{"compound": "a-SiO2 surface, OH coverage 4.1 nm⁻²", "system": "etch step (*O)2Si(OH)2 + HF(g) → (*O)SiF(OH)2 + *OH (HF breaking the Si-O back bond), Si site with initial Si–O bond lengths of 1.60, 1.63, 1.64 and 1.64 Å, cell area 1.45 nm²", "method": "r2SCAN+rVV10", "remark": "one patch of a glass that a learned potential made; one site of one small amorphous model; the surface is metastable, as it has a lower form", "d(Si–F) of the new bond in the product [angstrom]": 1.60, "d(O–H) of the new bond in the product [angstrom]": 0.96}
{"compound": "β-Si3N4(10-10) surface with 4.5 NH2 groups and 4.5 NH groups per nm²", "system": "etch step (*N)2SiF2 + HF(g) → (*N)SiF3 + *NH (HF breaking the Si-N back bond, with a neighbouring group of the surface as the proton's relay; once the site has reacted with 1 HF), computational cell spanning 1.32 nm² in the surface plane", "method": "r2SCAN+rVV10", "newly formed Si–F bond distance in the product state [angstrom]": 1.65, "product N–H bond length (shorter of the two newly formed bonds) [angstrom]": 1.01, "product N-H bond length, longer of two newly formed bonds [angstrom]": 1.02}